{"compound": "amorphous In-Ga-Zn oxide (In:Ga:Zn = 3:2:1)", "system": "Zn atom (bonded to 4 O; 2.70 Å from the defect) at interstitial H (charge -1; as H on metal; nearest metals Ga at 1.6 Å, In at 2.3 Å, Zn at 2.7 Å, In at 2.8 Å and In at 3.3 Å)", "method": "LAK on r2SCAN geometries", "remark": "such values missed their lab check; a learned potential made the glass; usually not the lowest form at this charge", "QCC C_Q for Zn-67 [MHz]": 26.5}
{"compound": "trigonal Ni₂Al₃ intermetallic", "space_group": "No. 164", "system": "vacancy-assisted Zn migration, substituting for Al, as a complex with a vacant Al site", "method": "r²SCAN", "remark": "not checked against measurements; an upper bound; activation energies built on it missed their lab check", "migration energy in the (001) plane [eV]": 0.78, "E_m (3D), upper bound [eV]": 1.10, "E_saddle,max (solute hops) − E_min (solute–vacancy pair) [eV]": 0.63}
{"compound": "gas-phase oxidative addition TaHCp2 + HF → TaH2Cp2F", "method": "ωB97M-V//ωB97X-D3(BJ)", "remark": "this method missed its lab check on activation energies; strong spin-orbit coupling is left out", "enthalpy of the singlet transition state relative to the separated reactants at 298 K [kJ mol⁻¹]": -16.3}
{"compound": "hydroxylated (101) face of α-cristobalite SiO₂ with 4.9 OH nm⁻² present as single silanols", "system": "band of the bend of OH bonded to Si (mixed with the Si-O stretch of OH bonded to Si; the higher in wavenumber of 2 such; one mode per cell) at the reacting site after the step O-SiMe3* + ZrCl4 → O-ZrCl3* + SiMe3Cl (earlier: SiMe3(NMe2) binds at O-H and loses NMe2 as HNMe2), A_cell = 1.6 nm²", "method": "PBEsol", "remark": "not checked against measurements; the product may have lower forms", "surface-normal component of the infrared intensity per cell [km/mol]": 8.1}
{"compound": "trigonal tungsten carbide W₂C", "space_group": "No. 162", "system": "dissolved Sc, rich limits from the elemental reference phases or the onset of spontaneous vacancy formation, neglecting secondary compound phases", "method": "optB86b-vdW on r2SCAN geometries", "remark": "the same calculation in r2SCAN missed its lab check", "equilibrium activation energy for diffusion by the W vacancy mechanism, relative to its most stable site (W-rich limit) [eV]": 4.74, "equilibrium activation energy for diffusion by the W vacancy mechanism, relative to its most stable site (C-rich limit) [eV]": 4.66}
{"compound": "α-Al2O3", "space_group": "R-3c", "system": "C on O's site next to Y on Al's site, charge +3, spin 1/2, about C1 symmetry, nucleus: O with 4 Al at 1.84 to 2.00 Å, 2.57 Å from the atom with the most spin", "method": "HSE06", "¹⁷O isotropic hyperfine coupling constant [MHz]": -9.39, "¹⁷O anisotropic HFCC A_aniso (A∥ = A_iso + 2A_aniso) [MHz]": -5.50, "¹⁷O C_Q [MHz]": 2.83, "η_EFG": 0.08, "Voronoi spin population of the atom [electrons]": 0.030, "atomic s spin population ρ_s (PAW sphere) [electrons]": 0.001}
{"compound": "a-HfO₂ on monolayer WS₂", "system": "Hf atom (bonded to 5 O at 2.07 to 2.17 Å and 1 Hf at 3.42 Å; 1.9 Å from the defect's centre; 5.0 Å into the amorphous HfO2 from the interface) at an O vacancy (charge 0; 3.2 Å into the amorphous HfO2 from the interface) in a stack", "method": "PBEsol ΔSCF on HSE06+D3(BJ) geometries", "remark": "atoms' shifts narrowly missed their lab check; one small model of the interface; the frozen core made Hf's shifts 21% too large in test molecules", "Hf 4f core-electron binding energy shift (ΔCEBE), zeroed at the interior average of the amorphous HfO₂ film without the defect [eV]": -0.41, "initial-state component of the Hf 4f binding-energy shift, referenced to the average peak position inside the pristine a-HfO₂ [eV]": 0.06, "final-state contribution to the Hf 4f core-level shift relative to the mean line inside defect-free amorphous HfO₂ [eV]": -0.47}
{"compound": "wurtzite ZnO with Na on 16.7% of the cation sites and Ga on 16.7% of the cation sites", "system": "stress-free, one quasi-random Zn32Na8Ga8O48 cell, lowest unconstrained path found for polarization reversal in 48 formula units", "method": "HSE06 on r2SCAN+rVV10 geometries", "remark": "not checked against measurements", "ferroelectric switching energy barrier [meV per formula unit]": 39.1}
{"compound": "am-Ga₂O₃", "system": "O atom (bonded to 3 Ga at 1.84 to 1.99 Å) (the lower in coupling of 2 such), quenched structure 8, no defects", "method": "r²SCAN", "remark": "such values missed their lab check; a learned potential made the glass", "nuclear quadrupole coupling constant C_Q of ¹⁷O [MHz]": 4.98, "quadrupolar asymmetry": 0.52}
{"compound": "(0001)-oriented β-Si₃N₄ with 6.0 NH₂ and 6.0 NH surface species per nm²", "system": "band of the Si-N stretch of NH2 bonded to Si (3 modes per cell) at the reacting site after the step N-H* + HfBr4 → N-HfBr3* + HBr, A_cell = 1.5 nm²", "method": "r2SCAN+rVV10", "remark": "such values missed their lab check in r2SCAN+rVV10; the product may have lower forms; less sure, as it couples to atoms that were held", "ω_harm (intensity-weighted mean) [cm-1]": 855, "harmonic wavenumber after deuteration (H → D) [cm-1]": 812}
{"compound": "Nb GB diffusion in bcc Mo (along the Σ3(111)[1-10] STGB)", "method": "PBEsol", "remark": "the same calculation in r2SCAN missed its lab check", "diffusion activation energy along [1-10], including any defect formation [eV]": 2.18, "diffusion activation energy along [11-2], including any defect formation [eV]": 2.18, "minimum activation energy over directions, referenced to bulk diffusion [eV]": -2.08, "activation energy of the triple product sδD_gb minus that of bulk diffusion (easiest direction) [eV]": -2.10}
{"compound": "cubic titanium nitride TiN", "space_group": "No. 225", "system": "randomly placed F atoms on N sites, 6% of N sites, equivalent to 2.9 per 100 total lattice sites", "method": "PBEsol", "N(E_F) [states/(eV atom)]": 0.41}